tetragonal CaPd$_6$Sb [P4/mmm] by r2SCAN → states at Fermi level with spin-orbit coupling 0.41 per eV per atom